one bismuth atom on a suspended hexagonal BN single layer containing a double vacancy, where it lands; r²SCAN+rVV10 (remark: this method missed its lab check); distance from the sheet's mid-plane 1.38 Å